Simulation summary

compound	symmetry	system	method	remark	result
α-cristobalite SiO2(101) slab bearing 4.9 single silanols (≡Si-OH) per square nanometer of surface	-	band of the antisymmetric Si-C stretch of CH3 bonded to Si (mixed with the rock of CH3 bonded to Si; one mode per cell) at the reacting site before the step O-SiMe3* + MgCp2 → O-Mg(C5H5)* + Si(C5H5)Me3 (earlier: SiMe3(NMe2) binds at O-H and loses NMe2 as HNMe2), lateral cell size 1.6 nm²	rev-vdW-DF2	not checked against measurements; less sure, as it couples to atoms that were held	infrared intensity (per cell, field normal to the surface) 0.1 km/mol
a-LaAlO3	-	one H2O molecule, at the migration bottleneck of one glass model, centred 1.14 Å from the nearest atom before gas insertion, tightest contact 1.40 Å from guest H to host O	PBE0-D3(BJ) on r²SCAN+rVV10 geometries	not checked against measurements; a learned potential made the glass; bonds of the glass change; for the intact gas, which may also react with the glass; the gas reacts beyond the saddle; one of the path's saddles is unconfirmed, so the barrier may be too low; a lower path may be missing	barrier to permeation (highest point of the easiest path through the glass, relative to the free gas) 1.56 eV; barrier to diffusion (highest point of the easiest path through the glass, relative to the lowest site) 2.68 eV
amorphous multicomponent oxide with In, Ga and Zn cations in a mole ratio of 2:1:3	-	random atom, without defects	LAK ΔSCF on r²SCAN geometries	not checked against measurements; a learned potential made the glass	core-level Ga 2p binding-energy shift (relative to its element's mean in the defect-free film, mean over 14 sites) 0.02 eV; core-level Ga 2p binding-energy shift (relative to its element's mean in the defect-free film, lowest of 14 sites) -0.30 eV; core-level Ga 2p binding-energy shift (relative to its element's mean in the defect-free film, highest of 14 sites) 0.34 eV; scatter (1σ) of the core-level Ga 2p binding-energy shift (over 14 sites) 0.20 eV; core-level Ga 2p binding-energy shift (relative to its element's mean in the defect-free film, mean over the 9 sites where it's bonded to 4 O) 0.08 eV; core-level Ga 2p binding-energy shift (relative to its element's mean in the defect-free film, mean over the 5 sites where it's bonded to 5 O) -0.08 eV
amorphous multicomponent oxide with In, Ga and Zn cations in a mole ratio of 1:4:1	-	O atom (bonded to 2 In, 1 Ga and 1 Zn; to 2 In and 1 Ga without the defect; 3.30 Å from the defect) at an O vacancy holding two H (charge +2; as one H on metal and a hydroxyl; the missing O was bonded to 2 Ga and 1 Zn; nearest metals Ga at 1.9 Å, Ga at 2.2 Å, Zn at 2.6 Å, Ga at 3.0 Å and Ga at 3.6 Å)	DFT (r2SCAN)	such values missed their lab check; a learned potential made the glass	quadrupole coupling C_Q of ¹⁷O 1.86 MHz; field-gradient asymmetry η 0.86
amorphous InGaZnO4 with 6.9 OH per nm²	-	band of the C-C stretch of CH3 bonded to C (mixed with the rock of CH3 bonded to C; antisymmetric N-C stretch of CH2 bonded to C and N; the higher in wavenumber of 2 such; one mode per cell) at the reacting site before the step O-H* + O-SiH2(NEt2)* → (O)2SiH2* + HNEt2 (earlier: SiH2(NEt2)2 binds at O-H and loses NEt2 as HNEt2), 1.2 nm² cell	rev-vdW-DF2	not checked against measurements; one small patch, and a learned potential made the glass	infrared intensity (per cell, field normal to the surface) 1.8 km/mol
amorphous multicomponent oxide with In, Ga and Zn cations in a mole ratio of 3:1:1	-	In atom (bonded to 5 O; 2.91 Å from the defect) at interstitial H (charge +1; as a hydroxyl; nearest metals In at 2.6 Å, Ga at 2.7 Å, In at 2.7 Å, In at 2.9 Å and In at 3.0 Å)	DFT (r2SCAN)	not checked against measurements; a learned potential made the glass; without the cell's charged background, about 0.2 eV higher per unit of positive charge; with the core hole its sign may differ	initial-state In 1s binding-energy shift (relative to its element's mean in the defect-free film) 0.27 eV; initial-state In 1s binding-energy shift (relative to the same atom without the defect) 0.38 eV
tetragonal ordered In0.5Al0.5P	P-4m2, tetragonal	Ti interstitial, each chemical potential set to the energy per atom of the pure element	r²SCAN with HSE06 band edges	a lower state may be missing; not checked against measurements	formation energy with Fermi level in mid gap 1.49 eV; most stable charge with Fermi level in mid gap 1 e
hexagonal Zr	P63/mmc, hexagonal	substitutional Mg dopant	RPBE on r²SCAN geometries	not checked against measurements	solution energy (against bulk Mg) 0.11 eV
single Pb atom adsorbed on Au(100)	-	-	r²SCAN+rVV10	this method missed its lab check on metal adatoms	adsorption energy from the free atom (negative if bound) -4.003 eV
monoclinic HfO2	P21/c	interstitial W, net spin 1 μB at charge +1 and 0 μB at charge 0	hybrid DFT (HSE06)	the spin is unsure; such values missed their lab check	relaxation energy (charge +1, from the geometry of charge 0) 0.90 eV; Huang Rhys factor (charge +1, from the geometry of charge 0) 27; effective phonon energy (charge +1, along the +1/0 configuration coordinate) 26 meV; relaxation energy (charge 0, from the geometry of charge +1) 0.81 eV; Huang Rhys factor (charge 0, from the geometry of charge +1) 25; effective phonon energy (charge 0, along the +1/0 configuration coordinate) 25 meV
amorphous In-Zn oxide (In:Zn = 5:1)	-	Zn atom (bonded to 4 O; 2.53 Å from the defect) at interstitial H (charge +1; as a hydroxyl; nearest metals Zn at 2.5 Å, In at 2.6 Å, In at 2.7 Å, In at 2.9 Å and In at 3.1 Å)	HSE06 on r²SCAN geometries	such values missed their lab check; a learned potential made the glass	quadrupole coupling C_Q of ⁶⁷Zn 36.7 MHz
m-HfO2(001) on a-SiO2	-	Hf atom (bonded to 7 O at 2.00 to 2.80 Å; 4.0 Å from the defect's centre; 1.5 Å into the monoclinic HfO2 from the interface) at an O vacancy with added N (charge +3; 0.6 Å into the amorphous SiO2 from the interface) in a stack	hybrid DFT (HSE06)	one small model of the interface; includes a wider rearrangement of the stack; atoms move off their sites; the atoms were relaxed in a higher electronic state	intrinsic-atomic-orbital (IAO) charge of Hf (ground state) 1.58 e
4H-SiC	P63mc	interstitial Si, 4H polytype, charge +1, spin 1/2, about C1 symmetry, nucleus: Si with 4 C at 1.82 to 2.02 Å and 1 Si at 2.36 Å, with the most spin	r²SCAN on HSE06 geometries	this charge is never the stable one; probably depends on the cell's size; sensitive to the k-mesh; rough, as it's sensitive to the k-mesh; the isotropic part lacks core polarization	isotropic ²⁹Si hyperfine coupling a -31.9 MHz; axial ²⁹Si hyperfine coupling b (A∥ = a + 2b) -6.32 MHz
aqueous cleavage of the Si-As bond of SiH2(OH)-AsH2 (a cluster model of arsenic-doped silicon) by HF2⁻ with NH4⁺	-	microsolvated by 3 additional H2O, c(preassociated etchant) = 1 mol/L, competing associative path, not the lowest path found	ωB97M-V/SMD//B3LYP-D4	this method missed its lab check	Gibbs energy barrier at 25 °C (largest rise from the reactants or any minimum reached first) 59.9 kJ/mol
silicon (100)-(2×1) with a single bromine on each dimer atom, after 1.7 Br per nm² are replaced by fluorine	-	removal of one surface atom as SiF2(g), lateral cell area of 1.18 nm²	HSE06//r²SCAN+rVV10	not checked against measurements; an upper bound	removal energy (at the easiest site found, with any ligands taken from the surface) 4.63 eV
splitting of surface-bound WOCl4 into adsorbed WOCl3 and one chlorine adatom on the silicon-terminated (112) face of tetragonal WSi2 precovered with 12.1 oxygen atoms per square nanometer	-	simulation cell of 1.24 nm² in the surface plane	rev-vdW-DF2	this method missed its lab check on clean surfaces' barriers; the barrier may be far too high, as the path may not begin at the reactant's lowest pose; the surface itself rearranges; the layer rearranges into a higher form than its reference, and a lower one may exist; may include a further rebuilding of the surface; a lower path, on which other bonds change too, may exist	energy of the transition state relative to the gas-phase reactant 0.23 eV
rearranged NH2/NH-functionalized a-Si3N4 surface	-	recoil ejection of N from the surface, N atom 2.80 Å below the topmost atom, with 3 N-Si bonds to the surface, 11.79 eV recoil along the outward surface normal, 1.16 nm² cell, 0 K, single trajectory	r²SCAN molecular dynamics	a learned potential made the glass	force pulling the N back (at 74.35 fs) 0.06 eV/Å
GaAs	-	Ga-on-As antisite defect adjacent to a Mg dopant on a Ga site, most stable geometry for each charge state	hybrid DFT (HSE06)	-	transition level above valence band (0/-1) 0.29 eV; pressure coefficient of the transition level's height above the valence band (0/-1) -10 meV/GPa; pressure coefficient of the transition level's depth below the conduction band (0/-1) 127 meV/GPa
rs-Al0.75Sc0.25N with 4.17 cation% Ca and 4.17 cation% Hf	-	cell and ions relaxed to zero stress, single Al32Sc12Hf2Ca2N48 SQS cell	r²SCAN+rVV10	-	mean Bader charge of Al 2.52 e; mean Bader charge of Sc 1.89 e; mean Bader charge of Ca 1.36 e; mean Bader charge of Hf 2.42 e; mean Bader charge of N -2.31 e
Ge	-	substitutional Pt dopant, at the measured lattice, charge -1, spin 1/2, about Cs symmetry, nucleus: Ge with 1 Pt at 2.37 Å and 3 Ge at 2.40 to 2.49 Å, 2.37 Å from the atom with the most spin	hybrid DFT (HSE06)	sensitive to the k-mesh	net spin on the atom (in its Voronoi cell) -0.001 electrons; net s spin on the atom (in its PAW sphere) -0.003 electrons; net p spin on the atom (in its PAW sphere) -0.009 electrons; net d spin on the atom (in its PAW sphere) 0.004 electrons
grain boundary diffusion of Sn along the Σ3(112)[1-10] symmetric tilt boundary of fcc Rh	-	-	DFT (r2SCAN)	this method missed its lab check	segregation energy from its most stable site in bulk Rh (negative if bound) -0.30 eV
GaN	-	Fe dopant on a Ga site adjacent to a N self-interstitial, net spin moment: 4 μB for charge +2, 3 μB for charge +1	DFT (r2SCAN)	the spin is unsure; may be a broken-symmetry spin state; one charge would lose its carrier to a band; such values missed their lab check	effective phonon energy (charge +2, along the +2/+1 configuration coordinate) 27 meV; relaxation energy (charge +1, from the geometry of charge +2) 0.82 eV; Huang Rhys factor (charge +1, from the geometry of charge +2) 19; effective phonon energy (charge +1, along the +2/+1 configuration coordinate) 39 meV; emission width at 0 K (electron capture at charge +2) 0.47 eV
cristobalite-like GeSe2	I-42d, tetragonal	Pd interstitial	r²SCAN+rVV10 with HSE06 band edges	a lower state may be missing; a further charge may be stable	lowest stable charge 0.00 e
V_Ga near the SiO2/GaN interface on the polar faces of GaN	-	0.6 Å into GaN from interface 1, Ga-polarity (0001) face of GaN touching SiO2, 3 bonds to N and 1 to O	DFT (r2SCAN)	one site in one model; one charge is only metastable; a nearby site is lower; a lower state of another sort isn't counted; includes a wider rearrangement of the stack; the same calculation in HSE06 missed its lab check	transition level above valence band of GaN (-2/-3) 2.39 eV